Computed values

When Mo(CH3C(CH2)(CH3)N)((CH3)3CN) adsorbed on Si-terminated Mo5Si3(110) is calculated with rev-vdW-DF2, the d_min(Mo–Si), adsorbate Mo to surface Si is 2.34 Å, the shortest bond from adsorbate Mo to surface Mo is 2.74 Å, the d_min(C–Si), adsorbate C to surface Si is 1.92 Å, the d_min(N–Si), adsorbate N to surface Si is 1.78 Å, the d_min(N–Mo), adsorbate N to surface Mo is 2.13 Å and the longest C–C bond in the adsorbed species is 1.54 Å.